Calculated properties

formula  system  functional  remark  result
the reaction CH3C(C)C(C)CH3* + O* → CH3C(C)C(C)CH2* + OH* on Ru(10-11)  -  harmonic transition-state theory on RPBE//rev-vdW-DF2  -  200 °C forward rate constant per site at unit coverages, log10(k/s⁻¹) 0.5; 300 °C forward rate constant per site at unit coverages, log10(k/s⁻¹) 2.6; 400 °C forward rate constant per site at unit coverages, log10(k/s⁻¹) 4.0; log10 of the reverse rate constant in s⁻¹ at 300 °C, per site at unit coverages 10.8
periclase (magnesium monoxide)  Mg vacancy complexed with an O vacancy (V_{Mg}–V_{O}), charge state +1, S = 1/2, approximately C_4v symmetry  HSE06 hybrid DFT  -  N↑ − N↓ summed over all Mg atoms -0.02 electrons; N↑ − N↓ summed over all O atoms 1.01 electrons
N vacancy near the Si3N4/polar-Al0.25Ga0.75N interfaces  3.9 Å into the Al0.25Ga0.75N from interface 1, the metal face, (0001), of Al0.25Ga0.75N against Si3N4, total charge +2, reaction: H in the N vacancy → the vacancy + H on a nearby anion  r²SCAN + harmonic transition-state theory  one path at one site in one model; the products have a lower arrangement; only H's modes are counted; no tunnelling; not checked against measurements  hydrogen/deuterium rate ratio of the back reaction at 125 °C 4.4; hydrogen/deuterium rate ratio of the back reaction at 400 °C 2.5
amorphous phase of In-Ga-Zn-O with 4:2:3 cation stoichiometry  O atom (of a hydroxyl; neighbours In at 2.17 Å (which has 5 O), In at 2.32 Å (6 O), In at 2.43 Å (5 O); H at 0.977 Å; 0.98 Å from the defect) at an O vacancy holding two H (charge +2; as one H on metal and a hydroxyl; the missing O was bonded to 3 In; nearest metals In at 2.1 Å, In at 2.5 Å, Zn at 2.8 Å, In at 2.9 Å and Zn at 3.4 Å)  r2SCAN meta-GGA  such values missed their lab check; a learned potential made the glass  electric quadrupole coupling constant C_Q of the O-17 nucleus -5.78 MHz; quadrupole asymmetry parameter η 0.64